DFT results

tetragonal TaY4N5(310) slab [I4/m, no. 87] / DFT-r2SCAN / surface energy per unit area: 1.21 J m-2
hexagonal OsScGe(20-21) slab [P-62m, no. 189] / DFT-r2SCAN / surface energy per unit area: 2.02 J m-2
tetragonal Al4ZnNi(210) slab [P4/mcc, no. 124], nonmagnetic calculation / DFT-r2SCAN / surface energy per unit area: 1.27 J m-2
AlP [Iba2], (100) surface / DFT-r2SCAN / surface energy per unit area: 0.71 J m-2
hexagonal Mo4N3H(20-21) slab [P63/mmc, no. 194] / DFT-PBEsol / surface energy per unit area: 2.48 J m-2
LiPtAl2 [Fm-3m], (111) surface, another cut / DFT-PBEsol / surface energy per unit area: 1.34 J m-2
monoclinic titanium pyrophosphate (TiP2O7) [Pc, no. 7], (110) face / r2SCAN+rVV10 (remark: may be polar) / surface energy per unit area: 0.92 J m-2
Cs3SbTe4 [Pnma], (210) surface / r2SCAN+rVV10 (remark: perhaps lowered by a distortion) / surface energy per unit area: 0.26 J m-2
cubic Ta4Ba3KO12(210) slab [Im-3m, no. 229] / DFT-r2SCAN / surface energy per unit area: 1.49 J m-2
tetragonal MgCuAgGeTe4(114) slab [I-4, no. 82] / r2SCAN+rVV10 / surface energy per unit area: 0.51 J m-2
orthorhombic SrNaI2Br(100) slab [Pnma, no. 62] / DFT-r2SCAN / surface energy per unit area: 0.22 J m-2
orthorhombic Re4Mg2Si5(101) slab [Ibam, no. 72] / DFT-r2SCAN / surface energy per unit area: 1.74 J m-2
CdZnSbAs [P212121], (100) surface / DFT-r2SCAN / surface energy per unit area: 0.45 J m-2
YPSe4 [P-1], (001) surface / r2SCAN+rVV10 / surface energy per unit area: 0.13 J m-2
CuPt3O4 [Pmna], (010) surface / r2SCAN+rVV10 / surface energy per unit area: 1.57 J m-2
tetragonal pentamolybdenum trisilicide(411) slab / DFT-r2SCAN / surface energy per unit area: 2.58 J m-2
Cu2HgSiTe4 [Pmn21], (110) surface / DFT-r2SCAN / surface energy per unit area: 0.19 J m-2
Rb2NaCaBiSe [P4/nmm], (101) surface / r2SCAN+rVV10 / surface energy per unit area: 0.40 J m-2
rhombohedral trifluoramine oxide (NOF3) [R3m, no. 160], (10-10) face / r2SCAN+rVV10 / surface energy per unit area: 0.07 J m-2
tetragonal ordered ScTe0.8Se0.2(001) slab [I4/mmm, no. 139] / r2SCAN+rVV10 / surface energy per unit area: 0.31 J m-2
rhombohedral TmTlS2(0001) slab [R-3m, no. 166], alternative slab cut / r2SCAN+rVV10 (remark: may be polar) / surface energy per unit area: 0.95 J m-2
orthorhombic SnCdAsP(103) slab [I212121, no. 24] / r2SCAN+rVV10 / surface energy per unit area: 0.79 J m-2
monoclinic InZnCsTe3(001) slab [C2/c, no. 15] / r2SCAN+rVV10 / surface energy per unit area: 0.23 J m-2
tetragonal Be2PoSe(112) slab [I-42d, no. 122] / DFT-r2SCAN / surface energy per unit area: 0.56 J m-2